We ran rev-vdW-DF2 on an ordered monolayer of the amine C10H6F17N (R-NH2 → RNH2*, R = 1H,1H,2H,2H-perfluorodecyl) on unmodified RuAl (110) surface (areal density 2.28 nm⁻², 2-molecule supercell) (remark: r2SCAN+rVV10's magnetism here may be an artefact) and found that its number of gauche defects in the chains is 0 per cell, its avg. no. of bonds to substrate is 1 per molecule and its mean bonding distance between nitrogen in the molecule and ruthenium in the surface is 2.25 Å.
We ran DD-PBE0 on HSE06 geometries on a defect pair of a C substitutional on Si and Li at an interstitial site in alpha-quartz SiO$_{2}$ (charge 0, spin 1/2, about C1 symmetry, nucleus: Si with 4 O at 1.61 to 1.62 Å, 2.92 Å from the atom with the most spin) (remark: the isotropic part lacks core polarization) and found that its isotropic part of the ²⁹Si hyperfine tensor is -10.1 MHz and its A$_{dip}$(²⁹Si) (A∥ = A$_{iso}$ + 2A_dip) is -2.06 MHz.
When a Cl atom (bonded to Si; Cl-Si 2.11 Å; one of 3 alike) of intact adsorbed SiCl4 on NH$_{2}$/H-terminated Si(100)-(2×1) (one of each per dimer, all NH$_{2}$ on the same side of the dimer row) (at a coverage of 0.85/nm²) is calculated with HSE06 ΔSCF on r2SCAN+rVV10 geometries (remark: not checked against measurements), the Cl 2p3/2 binding energy shift relative to Cl bonded to Si in gas-phase SiCl$_{4}$ is -3.08 eV.
When AlH2(CH3) adsorbed on Al/Cu-terminated θ-CuAl2(101) is calculated with detailed balance with unit sticking on rev-vdW-DF2 (remark: this method missed its lab check on binding energies), the log10 of the rate constant for desorption in s⁻¹ at 200 °C is 0.7, the log10 of the rate constant for desorption in s⁻¹ at 300 °C is 3.5 and the log10 of the rate constant for desorption in s⁻¹ at 400 °C is 5.5.
We ran HSE06 on r2SCAN geometries on an O atom (neighbours Ga at 1.88 Å (which has 3 O), Ga at 1.88 Å (4 O), In at 2.17 Å (4 O); 5.83 Å from the defect) at an O vacancy (charge +1; the missing O was bonded to 2 Ga and 1 Zn; nearest metals Ga at 1.9 Å, Zn at 2.3 Å, Ga at 2.4 Å, Zn at 3.1 Å and Ga at 3.5 Å) in amorphous In-Ga-Zn oxide (In:Ga:Zn = 1:1:2) (remark: a learned potential made the glass; this form is never the stable one in HSE06) and found that its s-orbital spin population in the atom's PAW sphere is 0.012 electrons and its p spin population ρ$_{p}$ inside the atom's PAW sphere is 0.046 electrons.
We ran r2SCAN with HSE06 band edges on an I substitutional on P in ordered Ga$_{0.75}$Al$_{0.25}$P (space group P$\bar{4}$3m, #215) (ordered alloy) (remark: a further charge may be stable) and found that its most positive thermodynamically stable charge state is 2 e and its lowest stable charge state is 0.00 e.
When the reaction Mg* + 2 HCl(g) + THF(g) → Mg vacancy holding 2 H + MgCl2(THF)(g) at a top Mg atom (originally bonded to 5 O) on bare (100) facet of MgO (surface unit cell of 1.41 nm²) is calculated with RPBE//r2SCAN+rVV10 (remark: not checked against measurements), the total reaction energy per atom removed is -0.15 eV.
When randomly placed Al vacancies in Nb$_{3}$Al (space group Pm$\bar{3}$n, #223) (Al-site fraction 25%, overall site fraction 6.2/100) is calculated with GGA-PBEsol (remark: the lattice partly rebuilt itself on relaxing; not fully relaxed), the ρ$_{calc}$ is 7.43 g/cc and the ΔV/V$_{0}$ vs. the defect-free crystal with equal site count (uncertainty ≥ 0.5 percentage points) is -3.0 %.
When an added Au atom in a-Ru$_{72}$B$_{28}$ (relaxation started from the biggest holes in the network, averaged over sites) is calculated with PBEsol on r2SCAN geometries (remark: the same calculation in r2SCAN missed its lab check; a learned potential made the glass; some hops end in hardly any well; single hops understate the barrier to diffusion), the minimum single-hop barrier is 2.47 eV.
We ran RPBE on Hf solute atom at a CSL interface of Mo(110) and Ru(0001) (one impurity atom per 1.05 nm², near-coincidence match of 15:16 surface cells, in-plane rotation 24.7°, misfit accommodated by straining the ruthenium 3% and 0.9%) (remark: the same calculation in r2SCAN missed its lab check; an idealized interface, with no sites tried inside the Ru) and found that its Rice-Wang strengthening energy per solute atom (positive = strengthening, negative = embrittling), solute remaining on the Mo surface is -0.33 eV.
When the band of the skeletal bend at C bonded to O, Ru and W (mixed with the skeletal bend at W bonded to four C and four Ru; the lower in wavenumber of 2 such; one mode per cell) at the reacting site after the step W(CO)5* → W(CO)4* + CO* (earlier: W(CO)6 dissociates at its bond to CO) on Ru(0001) with no preadsorbed species (1.0 nm² supercell) is calculated with GGA-PBEsol (remark: not checked against measurements; the product may have lower forms), the IR band intensity per simulation cell (electric field along the surface normal) is 0.0 km/mol.
We ran TASK on interstitial-type H defect near the interface of an orthorhombic HfO$_{2}$(100) layer on non-crystalline Al$_{2}$O$_{3}$ (z = 0.2 Å into a-Al$_{2}$O$_{3}$ (z = 0 at interface 1), nearest bonded atoms 1 O at q = +1 and 2 Al at q = -1) (remark: one site in one model; the H stays a proton, with its electrons on the stack's own atoms; its depth differs with its charge; the same calculation in HSE06 missed its lab check) and found that its U_eff (q = 0) is -3.42 eV.
When layered hexagonal AlN alloyed with Ca and Ti (16.7% and 16.7% of the cation sublattice, respectively), flat layers imposed (epitaxially strained to the (0001) plane of the wurtzite phase at 0% biaxial strain, single Al$_{32}$Ca$_{8}$Ti$_{8}$N$_{48}$ SQS) is calculated with HSE06 on r2SCAN+rVV10 geometries (remark: this method missed its lab check), the calculated E$_{gap}$ (counting any defect levels) is 1.55 eV.
We ran LAK ΔSCF on r2SCAN geometries on a Zn atom (neighbours O at 1.91, 1.93, 2.00 and 2.02 Å; nearest metal Zn at 2.78 Å) in non-crystalline Ga-Zn oxide of metal composition Ga:Zn = 1:5 (undefected host, quenched structure no. 5) (remark: not checked against measurements; a learned potential made the glass) and found that its zinc 2p core-level binding energy minus its mean value in the film without defects is -0.22 eV.
When Fe on Mo's site in MoN (space group Pnma) is calculated with PBEsol on r2SCAN geometries (remark: not checked against measurements; the perfect host can distort, which makes this less sure), the Fe impurity formation energy, referenced to bulk Fe and bulk Mo is 1.21 eV.
When single Pt atom on suspended 1H-MoS$_{2}$ monolayer with a nearest opposite-face pair of S vacancies at 4% biaxial tension (adsorbed state, 79-atom supercell of the sheet) is calculated with r2SCAN+rVV10, the HOMO energy relative to the vacuum level on the atom's side is -5.75 eV and the LUMO energy relative to the vacuum level on the atom's side is -5.07 eV.
When the gas-phase formation of InH(CH$_{3}$)$_{2}$ and GeH$_{3}$CH$_{3}$ from In(CH$_{3}$)$_{3}$ and GeH$_{4}$ via ligand exchange is calculated with r2SCAN-D4//ωB97X-D3(BJ) (remark: not checked against measurements), the enthalpic barrier at 298 K from infinitely separated reactants along the singlet reaction path is 129.2 kJ/mol.
We ran transition-state theory on ωB97M(2)//PBE0-D3(BJ) with Lindemann falloff on the gas-phase reaction BH2N(C(CH3)(NCH3))(CH3) → CH3NC(CH3)NCH2 + BH3 (remark: the same calculation in ωB97M-V missed its lab check on main-group rates; the saddle lies below the separated products) and found that its upper bound on the rate constant as log10(k/s⁻¹), 300 °C, 100 Pa N$_{2}$ is -5.5.
When an O atom (bonded to 4 In; 3.32 Å from the defect) at interstitial H (charge -1; as a hydroxyl; nearest metals In at 2.5 Å, In at 2.6 Å, In at 2.8 Å, In at 2.8 Å and In at 3.0 Å) in glassy In$_{2}$O$_{3}$ is calculated with LAK on r2SCAN geometries (remark: such values missed their lab check; a learned potential made the glass; it may ionize in a larger cell; metals trap two of the electrons, and in HSE06 such forms are almost never as stable as charge +1; includes a lasting rearrangement of the glass), the ¹⁷O quadrupolar coupling constant C_Q is -1.75 MHz.
We ran r2SCAN+rVV10 on the ligand transfer Cl* + Zn(C2H5)2 → C2H5* + ZnCl(C2H5), which hands C2H5 to a top Pd atom (originally bonded to 4 Cl) on (110) facet of α-PdCl$_{2}$ (surface unit cell of 1.55 nm²) and found that its new C–Pd bond length in the product is 2.01 Å.
We ran DD-r2SCAN on a defect pair of a N substitutional on O and H at an interstitial site in InGaZnO$_{4}$ (space group P2/m, #10) (cation-ordered model, O sublattice site surrounded by 2 Ga + 2 Zn at 2.03 Å on average, spin moment 1 μB at charge +1 and 0 μB at charge 0, higher-energy local minimum at charge 0) (remark: one charge is never the lowest (negative U); the pair isn't bound at some charges; such barriers missed their lab check, and real ones can be far lower) and found that its classical barrier for electron capture at charge state +1 (configuration-coordinate diagram) is 0.09 eV, its Marcus barrier for conduction-band electron capture by the +1 charge state is 0.08 eV, its classical hole-capture energy barrier from the crossing of the configuration-coordinate curves, initial charge 0 is 0.36 eV and its Marcus hole-capture barrier, q = 0 is 0.12 eV.
We ran HSE on a Re substitutional on Ga in beta-Ga$_{2}$O$_{3}$ (space group C2/m, #12) (charge +1, spin 3/2, on the Ga site with 6 O at a mean 2.00 Å, about Cs symmetry, nucleus: Ga with 6 O at 1.91 to 2.14 Å, 3.15 Å from the atom with the most spin, mean of 2 alike) (remark: the isotropic part lacks core polarization) and found that its gallium-69 contact hyperfine constant is 34.6 MHz and its dipolar hyperfine coupling T(⁶⁹Ga) (A∥ = A$_{iso}$ + 2T) is 1.08 MHz.
We ran GGA-PBEsol on Ca,Nb-codoped polar orthorhombic HfO$_{2}$ (Pca2₁) with 6.25% Ca and 12.5% Nb on the cation sites (stress-free, single Hf$_{26}$Nb$_{4}$Ca$_{2}$O$_{64}$ special quasirandom structure, lowest-barrier path found without constraints for polarization reversal in 32 formula units) (remark: not checked against measurements) and found that its polarisation switching barrier is 42.5 meV per formula unit.
When the aqueous equilibrium [Sr(NO3)(H2O)8]⁺ ⇌ [Sr(NO3)(OH)(H2O)6] + H2O + H⁺ (ligand, in any protonation state: nitrate) is calculated with PBE0-D3(BJ)/SMD//B3LYP-D4 with no outer waters and a literature proton hydration energy (remark: the same calculation in ωB97M-V/SMD missed its lab check; the method's mean absolute error on like measurements is 4.1 log units), the acid dissociation exponent at 25 °C is 18.0.